{"formula": "BiScTe3", "sg": "R3m", "case": "Bi_i", "xc": "r2SCAN+rVV10 with HSE06 band edges", "remark": "further charges may be stable", "number of unpaired electrons (q = +3)": 0.00, "number of unpaired electrons (q = +2)": 1, "number of unpaired electrons (q = +1)": 0.00, "number of unpaired electrons (q = -1)": 0.00}
{"formula": "AgGaMg2S4", "sg": "I-42m", "case": "V_Ga", "xc": "r2SCAN with HSE06 band edges", "remark": "further charges may be stable", "number of unpaired electrons (q = -3)": 0.00}